Calculated properties

r2SCAN predicts that NaRuO3 (#167) has a net magnetic moment μ of 0.0 μB/atom.